At the r²SCANh level, K2Fe2AlGaH12 in C2 shows a calculated lowest direct bandgap of 2.893 eV.

According to SG4, orthorhombic InLa2Te in Imma (remark: doubtful: it includes the strain energy of another functional's geometry) has a formation energy from the elements of -0.9 eV atom⁻¹.

At the PBEsol level, cubic Cu3Si in Fm-3m shows a calculated E_g of 0.0 eV.

According to r²SCAN+D4, monoclinic C22H18B2 in P21/c (remark: doubtful) has an orientationally averaged effective hole mass (harmonic average) of 3.162 mₑ.